First-principles data

Task: estimate the HSE12 result for a (101)-oriented film of TiHg (about 14 Å thick, with Pd for the outermost Hg).
Answer: near-Fermi-level density of states (DOS, window half-width ≈ 0.2 eV) 0.319 states/eV per atom, near-EF spin polarization 3.62 % and maximum local spin moment 1.627 μ_B

Q: What does HSE06 give for the (11-20) CdBiSb surface [No. 156] (8.5 Å film)?
A: The near-Fermi-level density of states (DOS, window half-width ≈ 0.2 eV) is 0.133 states/eV per atom.

Q: What does HSE06 give for a (111) film of YbIn3 (about 8 Å thick, with Pb for the outermost In) (remark: doubtful)?
A: The near-Fermi-level density of states (DOS, window half-width ≈ 0.2 eV) is 0.117 states/eV per atom.

Task: estimate the HSE06 result for the (100) BaAuIn2Ge surface [No. 107] (7.0 Å film).
Answer: near-Fermi-level density of states (DOS, window half-width ≈ 0.2 eV) 0.350 states/eV per atom

Task: estimate the PBEsol result for the (11-20) NiAs-type IrSb surface (10.0 Å film).
Answer: near-Fermi-level density of states (DOS, window half-width ≈ 0.2 eV) 0.521 states/eV per atom

Task: estimate the HSE06 result for ScMnSi [No. 129].
Answer: near-Fermi-level density of states (DOS, window half-width ≈ 0.2 eV) 0.465 states/eV per atom, near-EF spin polarization 2.23 % and maximum local spin moment 3.451 μ_B

Q: What does HSE06 give for the (001) Ir6NiGa5 surface [No. 71] (12.7 Å film)?
A: The near-Fermi-level density of states (DOS, window half-width ≈ 0.2 eV) is 0.233 states/eV per atom, the near-EF spin polarization is 11.85 % and the maximum local spin moment is 1.285 μ_B.

Q: What does r²SCAN give for LaCoGe2 [No. 63]?
A: The near-Fermi-level density of states (DOS, window half-width ≈ 0.2 eV) is 0.541 states/eV per atom.

Q: What does r²SCAN+SOC give for the (10-10) YTaN2 surface [No. 166] (5.6 Å film)?
A: The near-Fermi-level density of states (DOS, window half-width ≈ 0.2 eV) is 0.401 states/eV per atom.

Q: What does PBEsol give for the (10-10) surface of Sc3AgIn2 [P-3m1] (12.8 Å film)?
A: The near-Fermi-level density of states (DOS, window half-width ≈ 0.2 eV) is 0.972 states/eV per atom.

Q: What does HSE06 give for the (001) HfMn4P2 surface [No. 136] (9.0 Å film)?
A: The near-Fermi-level density of states (DOS, window half-width ≈ 0.2 eV) is 0.437 states/eV per atom.

Task: estimate the HSE06 result for Mg4RhNi [No. 97] (remark: doubtful).
Answer: near-Fermi-level density of states (DOS, window half-width ≈ 0.2 eV) 0.362 states/eV per atom